Mg2La3Ag [No. 12] | AM05 | DOS within ~0.4 eV of EF 1.072 states/eV per atom